{"formula": "SiC", "sg": "P3m1", "xc": "PW91", "remark": "doubtful: it includes the strain energy of another functional's geometry", "total energy with respect to the P63mc structure [meV per atom]": 0.97}
{"formula": "wurtzite zinc sulfide", "case": "started as wurtzite", "xc": "PBE", "total energy with respect to the P63mc structure [meV per atom]": 1.41}
{"formula": "hexagonal MoN (molybdenum mononitride)", "sg": "P6_3/mmc", "xc": "LDA", "remark": "doubtful: it includes the strain energy of another functional's geometry", "total energy with respect to the P63mc structure [meV per atom]": 6.03}
{"formula": "2H-tin disulfide", "sg": "P-3m1", "xc": "PBE+D3(BJ)+SOC", "remark": "doubtful: it includes the strain energy of another functional's geometry", "total energy with respect to the P63mc structure [meV per atom]": -1.07}
{"formula": "monoclinic WN (tungsten mononitride)", "sg": "C2/m", "xc": "RPBE", "remark": "doubtful: it includes the strain energy of another functional's geometry", "total energy with respect to the P63mc structure [meV per atom]": 68.09}